At the HSE03 level, tetragonal WCr2PtN (P4/mmm) shows a calculated band gap of 0.00 eV.
According to r²SCAN, hexagonal Sr2Zn3Al (P-6m2) has a volume of 25.5 Å³ per atom.
At the GGA-PBEsol level, YPd (Cmcm) shows a formation energy of -0.89 eV per atom. Experimentally, YPd (phase not stated) has a formation enthalpy of -190 kJ/mol (298 K, high temperature calorimetry).
At the mBEEF level, trigonal Hf4TaS9Te (P3m1) shows a density of states within about 0.4 eV of the Fermi level of 0.259 states/eV per atom.
According to GGA-PBEsol, orthorhombic Zn2La3YO8 (Amm2) (remark: doubtful) has a hole mass (harmonic mean over directions) of 0.676 m_e.
According to GGA-PBEsol, orthorhombic Zr2TiPt4Si4 (Immm) (ε_[010] = -1.2%, uniaxial) has a density of states within about 0.4 eV of the Fermi level of 0.391 states/eV per atom, an energy relative to the unstrained cell of 1.726 meV/atom and a uniaxial stress, positive in tension of -2.920 GPa.
At the HSEsol level, tetragonal germanium carbide (P-4m2) (constrained to the SiC lattice) shows a density of states within about 0.2 eV of the Fermi level of 0.209 states/eV per atom.
According to r²SCAN, Sr2CaPBi (P4/mmm) has a volume of 36.0 Å³ per atom.